First-principles data

## ordered CdSe$_{0.5}$S$_{0.5}$ in Pmc2$_1$
DFT-HSE06 results
calculated E$_{gap}$: 1.80 eV

## BiHfSbO4S in P21/c
r2SCAN+rVV10 results
calculated E$_{gap}$: 1.54 eV

## MnSi$_6$C$_5$N$_2$ in Cmc2$_1$
DFT-HSE06 results
calculated E$_{gap}$: 3.36 eV

## NH4LiZnBr4 in Pna21
DFT-r2SCAN results
calculated E$_{gap}$: 4.61 eV

## MgGa$_2$O$_4$ in Pnma
DFT-r2SCAN results
calculated E$_{gap}$: 3.87 eV

## CuAlTeSe in Cc
DD-r2SCANH with spin-orbit coupling results
calculated E$_{gap}$: 2.30 eV

## Li$_2$MgSe$_2$ in P$\bar{3}$m1, start: r²SCAN
GW (G0W0@r2SCAN) results
calculated E$_{gap}$: 4.67 eV

## LuNbO$_3$ in Amm2
DFT-HSE06 results
calculated E$_{gap}$: 2.21 eV

## ordered InAs$_{0.5}$P$_{0.5}$ in P$\bar{4}$m2
DFT-HSE06 results
calculated E$_{gap}$: 0.83 eV

## Na$_2$LiTaNb$_2$O$_6$ in P$\bar{6}$m2
DFT-r2SCAN results
calculated E$_{gap}$: 1.66 eV

## SrSnSe$_2$ in R$\bar{3}$m
DFT-HSE06 results
calculated E$_{gap}$: 1.59 eV

## Be5PtTe6 in P42/mmc
DFT-HSE06 results
calculated E$_{gap}$: 1.90 eV

## SrCa2LaIr in Cmcm
DFT-r2SCAN results
calculated E$_{gap}$: 0.00 eV

## Cr$_5$C$_4$N in Amm2
DFT-PBEsol results
calculated E$_{gap}$: 0.00 eV

## Mg$_4$B$_6$O$_{13}$ in I$\bar{4}$3m
DD-r2SCANH results
calculated E$_{gap}$: 8.91 eV

## WO$_3$ in P2$_1$2$_1$2$_1$
DD-r2SCANH with spin-orbit coupling results
calculated E$_{gap}$: 3.45 eV
experimental value: WO3 (phase not stated): band gap = 2.7 eV (indirect, approximate)

## K$_3$Na$_2$LiAsP$_{17}$ in P1
DFT-HSE06 results
calculated E$_{gap}$: 2.28 eV

## Tl$_3$TeO$_6$ in R3
DFT-HSE06 results
calculated E$_{gap}$: 0.93 eV

## wurtzite MgS in P6$_3$mc
DFT-HSE06 results
calculated E$_{gap}$: 4.56 eV

## Tl4RuF6 in R-3c
DFT-HSE06 results
calculated E$_{gap}$: 1.90 eV

## Rb$_2$AgVSe$_4$ in P4$_2$/nnm
r2SCAN+rVV10 results
calculated E$_{gap}$: 0.34 eV

## Mg$_3$VO$_4$ in I4/mmm
r2SCAN+U results
calculated E$_{gap}$: 2.27 eV

## Cd$_7$SiAs$_6$ in P2$_1$3
r2SCAN+rVV10 results
calculated E$_{gap}$: 0.00 eV

## MgAu$_2$SiTe$_4$ in I$\bar{4}$2m
DFT-HSE06 results
calculated E$_{gap}$: 0.71 eV